DFT results

Compound  Symmetry  Functional  Result
tetragonal MgSc₂Zr  P4mm  PET-MAD-S 1.6 (machine-learned potential)  elastic constant C44 45.79 GPa; Poisson's ratio (Hill average) 0.303; longitudinal speed of sound in a polycrystal 4.928 km/s; transverse speed of sound in a polycrystal 2.619 km/s; elastic Debye temperature 302.5 K
trigonal BaSrAu₂P₂  P-3m1  PET-OMAD-S (machine-learned potential)  elastic constant C44 33.30 GPa; Poisson's ratio (Hill average) 0.250; longitudinal speed of sound in a polycrystal 3.872 km/s; transverse speed of sound in a polycrystal 2.235 km/s; elastic Debye temperature 257.4 K
tetragonal HfTaMoRu  P4mm  SevenNet-l3i5 (machine-learned potential)  elastic constant C44 28.03 GPa; Poisson's ratio (Hill average) 0.417; longitudinal speed of sound in a polycrystal 4.047 km/s; transverse speed of sound in a polycrystal 1.526 km/s; elastic Debye temperature 200.3 K
tetragonal CaPtSiN  P4/nmm  PET-OMAD-S (machine-learned potential)  elastic constant C44 63.78 GPa; Poisson's ratio (Hill average) 0.295; longitudinal speed of sound in a polycrystal 5.316 km/s; transverse speed of sound in a polycrystal 2.866 km/s; elastic Debye temperature 380.0 K
cubic MgSc₂Zn  Fm-3m  HSE03  elastic constant C44 64.12 GPa; Poisson's ratio (Hill average) 0.239; longitudinal speed of sound in a polycrystal 5.644 km/s; transverse speed of sound in a polycrystal 3.307 km/s; elastic Debye temperature 396.5 K
Cd7S2Se2Te3  R3m  PET-OMat-S (machine-learned potential)  elastic constant C44 12.25 GPa; Poisson's ratio (Hill average) 0.343; longitudinal speed of sound in a polycrystal 3.387 km/s; transverse speed of sound in a polycrystal 1.657 km/s; elastic Debye temperature 175.6 K
trigonal Ti₃Pt₃Sn₂Si  P3m1  PET-OMat-S (machine-learned potential)  elastic constant C44 56.74 GPa; Poisson's ratio (Hill average) 0.316; longitudinal speed of sound in a polycrystal 4.836 km/s; transverse speed of sound in a polycrystal 2.509 km/s; elastic Debye temperature 312.5 K
CsBrF2  P63/mmc  BEEF-vdW  elastic constant C44 -0.76 GPa
trigonal SrCaAu₂Ga₂  P-3m1  SevenNet-0 (machine-learned potential)  elastic constant C44 12.91 GPa; Poisson's ratio (Hill average) 0.355; longitudinal speed of sound in a polycrystal 2.977 km/s; transverse speed of sound in a polycrystal 1.413 km/s; elastic Debye temperature 164.2 K
tetragonal CdHgZn₂Te₄  I-4  PET-OMAD-S (machine-learned potential)  elastic constant C44 23.97 GPa; Poisson's ratio (Hill average) 0.326; longitudinal speed of sound in a polycrystal 3.234 km/s; transverse speed of sound in a polycrystal 1.644 km/s; elastic Debye temperature 174.6 K
rhombohedral BaCa₂SeO₆  R-3  PBE0  elastic constant C44 42.46 GPa; highest zone-centre vibration of the computed cell 716.2 cm⁻¹; energy of mixing from Ba3SeO6 and Ca3SeO6 in the R-3 structure 92.99 meV/atom; Poisson's ratio (Hill average) 0.300; longitudinal speed of sound in a polycrystal 6.047 km/s; transverse speed of sound in a polycrystal 3.232 km/s
cubic Ag₃VTe₄  P-43m  GGA-PBEsol  elastic constant C44 6.49 GPa; Poisson's ratio (Hill average) 0.326; longitudinal speed of sound in a polycrystal 2.345 km/s; transverse speed of sound in a polycrystal 1.192 km/s; elastic Debye temperature 126.9 K